DFT results

cubic GdHg4Cd3 intermetallic (Im-3m, No. 229); r²SCAN; maximum local magnetic moment 7.37 μ_B; magnetic polarization J 0.49 T; unsigned degree of spin polarisation at EF 0.0 %; ferromagnetic stabilization energy relative to the lowest competing magnetic order 51 meV per magnetic atom